LuTl3 in Pm-3m was studied in PBE+D3(BJ), where its mean Fermi speed equals 6.875 10⁵ m/s.

NiCu in P-6m2 was studied in revPBE, where its mean Fermi speed equals 3.481 10⁵ m/s.

HfZrN2 in P4/mmm was studied in r2SCAN meta-GGA (remark: doubtful), where its mean Fermi speed equals 10.58 10⁵ m/s.

MnTe in P6<sub>3</sub>/mmc was studied in DFT-LDA, where its mean Fermi speed equals 2.802 10⁵ m/s, its spin polarization near the Fermi level equals -25.82 % and its maximum local spin moment equals 1.813 μ_B. As measured, MnTe (NiAs type, P63/mmc) has an ordered moment of 5 μB (for Mn).